Computed values

Task: estimate the B2GP-PLYP-D3(BJ)//ωB97X-D3(BJ) result for the electron-induced cleavage of a free C2F5COF molecule into neutral CF2CFO, the CF3⁺ fragment ion and 2 outgoing electrons (parent molecule: pentafluoropropionyl fluoride) (remark: this method's mean absolute error is over its lab check's limit).
Answer: thermochemical threshold energy at 0 K 12.58 eV

Q: What does r2SCAN+SOC + Boltzmann transport with a constant mean free path give for hexagonal LuNi4B (P6/mmm, No. 191) (at the r2SCAN equilibrium geometry) (remark: the same calculation in r2SCAN missed its lab check; so anisotropic that a polycrystal's value can lie far from the mean)?
A: The apparent carrier density from the size of the mean Hall coefficient at 295 K is 29.1 ×10²² cm⁻³ and the Hall mobility at 295 K per nm of mean free path is 0.143 cm²/(V s).

Task: estimate the RPBE ΔSCF on r2SCAN+rVV10 geometries result for a surface Ir atom (bonded to 9 Ir, and to P of the adsorbate; 0.1 Å above the adsorbate-free surface's top heavy atom; one of 3 alike) beside reacted PCl3 (split into ClP (on Ir) and 2 × Cl (on Ir)) on bare Ir(111) (coverage 0.98 per nm²) (remark: its lab check passed, but had no case like this; other products may be lower).
Answer: core-level Ir 4f7/2 binding energy (from the Fermi level, calibrated to one measured line) 60.54 eV and core-level Ir 4f7/2 binding-energy shift (relative to the substrate's own line) -0.27 eV

Q: What does PBE0-D3(BJ) on r2SCAN+rVV10 geometries give for the reaction Si-OH + H2 → Si-H + H2O of one molecule with one Si-OH bond in Si36O75H6 model of amorphous SiO2 with a 1:6 OH-to-Si ratio (attack at Si in 4-fold O coordination, leaving O attached to 1 H and 1 Si with a bond angle of 118°, at one 1.62 Å bond selected for a low-energy TS) (remark: barely checked against measurements; the glass is a bond-switching model; probably about 0.2 eV too low, to judge by coupled cluster on molecules)?
A: The transition-state energy (relative to the free gas and the empty glass) is 2.14 eV and the activation barrier (from the molecule's lowest state beside the bond) is 2.14 eV.

Q: What does r2SCAN+rVV10//rev-vdW-DF2 give for the reaction Ru(acac)2(CO)2* → Ru(acac)2(CO)* + CO* on Ru(0001) precovered with 12.6 Si per nm² (1.59 nm² cell, acac: acetylacetonate) (remark: the same calculation in rev-vdW-DF2 missed its lab check on clean surfaces' barriers; the layer has a lower arrangement that the search missed; the search may have missed a lower arrangement of the layer; DFT didn't follow the whole path)?
A: The energy of the transition state relative to the gas-phase reactant is -0.28 eV.

Q: What does r2SCAN give for the point defect Co(Ge) in diamond-cubic germanium (Fd-3m, No. 227)?
A: The distance from the Co atom to its nearest neighbour, Ge (charge 0) is 2.29 Å, the displacement of the Co atom from the lattice site (charge 0) is 0.03 Å, the distance from the Co atom to its nearest neighbour, Ge (charge -1) is 2.29 Å and the displacement of the Co atom from the lattice site (charge -1) is 0.06 Å.

Q: What does rev-vdW-DF2 give for a HI surface species on ScSi(010) with Sc and Si in the topmost layer (axis lengths c < a < b)?
A: The shortest bond from adsorbate I to surface Sc is 3.15 Å and the I-H bond length within the adsorbate is 1.73 Å.

Task: estimate the PBEsol result for the band of the antisymmetric N-H stretch of weakly hydrogen-bonded NH2 bonded to Al (6 modes per cell) at the reacting site before the step N-H* + MoO2Cl2 → N-MoO2Cl* + HCl on NH2/H-terminated AlN(10-10) (one NH2 on each surface Al, one H on each surface N) (computational cell 0.9 nm² in area) (remark: not checked against measurements).
Answer: infrared intensity (per cell, field normal to the surface) 4.6 km/mol

Q: What does CCSD(T)//ωB97X-D3(BJ) give for the gas-phase ion-pair process e⁻ + GaF(OH)2 → GaF(OH)⁺ + OH⁻ + e⁻ (remark: not checked against measurements)?
A: The thermochemical threshold energy at 0 K is 11.09 eV.

Q: What does PBE0-D3(BJ)/SMD//B3LYP-D4 with no outer waters and a literature proton hydration energy give for [TaO(OH)3(H2O)2] = [TaO(OH)4(H2O)]⁻ + H⁺ in aqueous solution (remark: the same calculation in ωB97M-V/SMD missed its lab check; the method's mean absolute error on like measurements is 4.1 log units)?
A: The pKa at 25 °C is 7.3.

Q: What does ωB97M-V//ωB97X-D3(BJ) give for the gas-phase dissociation WCp(CO)2(NO)⁺ → WCp(CO)(NO)⁺ + CO (remark: not checked against measurements; far from the other functionals)?
A: The dissociation energy at 0 K is 2.03 eV.

Q: What does PBEsol (partly with r2SCAN force constants) + T-matrix and Boltzmann transport give for Sb on Zr's site in monoclinic ZrO2 (P21/c) (charge +1, no free-carrier scattering, 1e20 defects/cm³, 300 K, relaxation-time approximation) (remark: the same calculation in r2SCAN missed its lab check on dopants that give free carriers; the defect's scattering is probably a little low; the host's anharmonic force constants fit less well than usual)?
A: The phonon frequency (below which 50% of the heat is carried) is 3.0 THz and the phonon mean free path (below which 50% of the heat is carried) is 17 nm.